Calculated properties

Calculations on migration of the Cu interstitial in cubic trinickel silicide (Pm-3m) with r2SCAN yield a net atomic charge of Cu from Bader analysis, lowest-energy state of 0.10 e, a magnetic moment of the copper atom in the minimum-energy configuration of 0.01 Bohr magnetons, a defect-induced volume change upon relaxation, lowest-energy state of 20.0 Å3, a shortest Cu-Ni distance in the lowest-energy state of 2.47 Å and a shortest Cu-Si distance in the lowest-energy state of 2.57 Å.